## tetragonal BaFe$_{2}$Si$_{2}$ [I4/mmm, no. 139], (101) surface, 3.8 Å thick
r²SCAN results
D(E) averaged from about 0.2 eV below to about 0.2 eV above E$_{F}$: 0.489 states/eV per atom
highest spin magnetic moment among all atomic sites: 2.385 μB

## monoclinic Fe$_{2}$Ni$_{6}$Pt [C2/m, no. 12]
MACE-MPA-0 (machine-learned potential) results
bulk modulus B: 209 GPa

## rhombohedral As$_{4}$PSe$_{3}$Y$_{8}$ [R$\bar{3}$m, no. 166], neutral As interstitial (As$_{\mathrm{i}}$), periodic cell with 32 atoms
r²SCAN results
maximum host-atom displacement: 1.960 angstrom

## cubic Co$_{8}$Fe$_{4}$GeSi$_{3}$ [Pm$\bar{3}$m, no. 221]
LAK results
magnetic moment per atom: 1.50 μB per atom

## tetragonal Au$_{4}$CrPd$_{4}$ [I4/mmm, no. 139], (110) surface, 11.9 Å thick
HSE results
remark: not the ground state
calculated VBM–CBM gap: 0.00 eV

## SrSnS2 [Pmn21]
SevenNet-l3i5 (machine-learned potential) results
lowest zone-center optical phonon frequency (negative if imaginary): 36.98 cm^-1

## In3AlP2Sb2 [Cmm2]
r²SCAN results
m$_{e}$*: 0.07 mₑ

## tetragonal Al$_{2}$CoNi$_{2}$ [I4/mmm, no. 139], (001) surface, 14.4 Å thick
HSE results
remark: doubtful: it includes the strain energy of another functional's geometry
specific surface energy: 2.29 J/m2